Simulation summary

Crystal, System, Theory, Remark, Result
reaction Ni(tmeda)Cl2* → Ni(tmeda)Cl* + Cl* on Al/Ni-terminated NiAl(110) precovered with 7.3 CH3 per nm², "1.64 nm² cell, tmeda: tetramethylethylenediamine", harmonic transition-state theory on optB88-vdW//rev-vdW-DF2, "the same calculation in rev-vdW-DF2 missed its lab check on clean surfaces' barriers; only an estimate, as no saddle converged; may be too fast, as any rise to the separated fragments isn't counted", log10 of the forward rate constant in s⁻¹ (200 °C) 5.7; log10 of the forward rate constant in s⁻¹ (300 °C) 6.9; log10 of the forward rate constant in s⁻¹ (400 °C) 7.8
the reaction Si3H8* → SiH3SiHSiH3* + H* on Si-terminated tetragonal WSi2(112) precovered with 9.6 Si per nm², 1.24 nm² cell, harmonic transition-state theory on r²SCAN+rVV10//rev-vdW-DF2, the same calculation in rev-vdW-DF2 missed its lab check on clean surfaces' barriers, log10 of the forward rate constant in s⁻¹ (200 °C) 9.0; log10 of the forward rate constant in s⁻¹ (300 °C) 9.4; log10 of the forward rate constant in s⁻¹ (400 °C) 9.8; log10 of the reaction probability per collision from the gas (300 °C) -1.1
elementary step PF3* → PF2* + F* at the Co/Si-terminated (110) surface of CoSi2, -, harmonic transition-state theory on r²SCAN+rVV10//rev-vdW-DF2, the same calculation in rev-vdW-DF2 missed its lab check on barriers, "log10 of the forward rate constant in s⁻¹ (200 °C) 3.0; log10 of the forward rate constant in s⁻¹ (300 °C) 4.7; log10 of the forward rate constant in s⁻¹ (400 °C) 5.9; log10 of the backward rate constant in s⁻¹ (300 °C, per site at unit coverages) 4.6; log10 of the reaction probability per collision from the gas (300 °C) 0.0"
the reaction Ir(cyclo[CH2CH2CHCHCH2CHCHCH])(Cp)* → Ir(Cp)* + cyclo[CH2CH2CHCHCH2CHCHCH]* on Ir(100), -, harmonic transition-state theory on optB88-vdW//rev-vdW-DF2, "the same calculation in rev-vdW-DF2 missed its lab check on barriers; an adsorbate's ring lies on the surface, and has nearly left its metal; a much lower path may exist; an earlier saddle may be higher", log10 of the forward rate constant in s⁻¹ (200 °C) -2.0; log10 of the forward rate constant in s⁻¹ (300 °C) 0.6; log10 of the forward rate constant in s⁻¹ (400 °C) 2.5
CH3CH* + O* → CH3C* + OH* on Rh(100), -, harmonic transition-state theory on optB88-vdW//rev-vdW-DF2, the same calculation in rev-vdW-DF2 missed its lab check on barriers, "log10 of the forward rate constant in s⁻¹ (200 °C, per site at unit coverages) 6.7; log10 of the forward rate constant in s⁻¹ (300 °C, per site at unit coverages) 7.7; log10 of the forward rate constant in s⁻¹ (400 °C, per site at unit coverages) 8.4; log10 of the backward rate constant in s⁻¹ (300 °C, per site at unit coverages) 0.7"
"TaCl5* → TaCl4* + Cl* on I-precovered, Al-terminated Al3Ta(110) (4.3 I/nm²)", cell cross-section 1.4 nm^2, harmonic transition-state theory on r²SCAN+rVV10//rev-vdW-DF2, the same calculation in rev-vdW-DF2 missed its lab check on clean surfaces' barriers, log10 of the forward rate constant in s⁻¹ (200 °C) 6.6; log10 of the forward rate constant in s⁻¹ (300 °C) 7.7; log10 of the forward rate constant in s⁻¹ (400 °C) 8.4
the reaction SiH3SiH* → SiH3* + SiH* on Mo/Si-terminated tetragonal MoSi2(110), -, harmonic transition-state theory on rev-vdW-DF2, this method missed its lab check on barriers, "log10 of the forward rate constant in s⁻¹ (200 °C) 6.5; log10 of the forward rate constant in s⁻¹ (300 °C) 7.6; log10 of the forward rate constant in s⁻¹ (400 °C) 8.4; log10 of the backward rate constant in s⁻¹ (300 °C, per site at unit coverages) 8.7"
reaction SiH3CH3* → CH3* + SiH3* on Ru/Si-terminated CsCl-type RuSi(110) precovered with 2.1 tmm per nm², "0.97 nm² cell, tmm: trimethylenemethane", harmonic transition-state theory on optB88-vdW//rev-vdW-DF2, the same calculation in rev-vdW-DF2 missed its lab check on clean surfaces' barriers; it may split as it lands; the surface itself rearranges, log10 of the forward rate constant in s⁻¹ (200 °C) -9.6; log10 of the forward rate constant in s⁻¹ (300 °C) -5.7; log10 of the forward rate constant in s⁻¹ (400 °C) -3.0
reaction AlH(Cp)* → Al(Cp)* + H* on Al-terminated Ni2Al3(10-11), -, harmonic transition-state theory on RPBE//rev-vdW-DF2, -, "log10 of the forward rate constant in s⁻¹ (200 °C) 13.0; log10 of the forward rate constant in s⁻¹ (300 °C) 13.1; log10 of the forward rate constant in s⁻¹ (400 °C) 13.1; log10 of the backward rate constant in s⁻¹ (300 °C, per site at unit coverages) 6.4"
AlH(CH3)(ads) → AlH(ads) + CH3(ads) on Al-terminated ZrAl3-type ZrAl3(110), -, harmonic transition-state theory on rev-vdW-DF2, this method missed its lab check on barriers, "log10 of the forward rate constant in s⁻¹ (200 °C) 6.9; log10 of the forward rate constant in s⁻¹ (300 °C) 7.9; log10 of the forward rate constant in s⁻¹ (400 °C) 8.6; log10 of the backward rate constant in s⁻¹ (300 °C, per site at unit coverages) 10.8"
the reaction AlH(CH3)2Cl* → Al(CH3)2Cl* + H* on Al/Cu-terminated η2-CuAl(001) (axes b < c < a), -, harmonic transition-state theory on optB88-vdW//rev-vdW-DF2, the same calculation in rev-vdW-DF2 missed its lab check on barriers, "log10 of the forward rate constant in s⁻¹ (200 °C) 5.9; log10 of the forward rate constant in s⁻¹ (300 °C) 6.9; log10 of the forward rate constant in s⁻¹ (400 °C) 7.7; log10 of the backward rate constant in s⁻¹ (300 °C, per site at unit coverages) 8.4"
HCl* → Cl* + H* on Si-terminated Mo3Si(110) with 8.9 C/nm² precoverage, cell cross-section 1.35 nm^2, harmonic transition-state theory on RPBE//rev-vdW-DF2, the surface itself rearranges; may include a further rebuilding of the surface, "log10 of the forward rate constant in s⁻¹ (200 °C) 8.7; log10 of the forward rate constant in s⁻¹ (300 °C) 9.3; log10 of the forward rate constant in s⁻¹ (400 °C) 9.7; log10 of the backward rate constant in s⁻¹ (300 °C, per site at unit coverages) -4.6"